DFT results

With LAK on r2SCAN geometries, we obtain for an O atom (bonded to 3 In; 3.37 Å from the defect) at interstitial H (charge -1; as a hydroxyl; nearest metals In at 2.5 Å, In at 2.7 Å, Zn at 2.8 Å, In at 2.8 Å and In at 3.1 Å) in low-density a-InGaZnO4 (ρ = 5.24 g/cm³) (remark: such values missed their lab check; a learned potential made the glass; metals trap two of the electrons, and in HSE06 such forms are almost never as stable as charge +1; includes a lasting rearrangement of the glass) a quadrupole coupling C_Q of ¹⁷O of 4.11 MHz.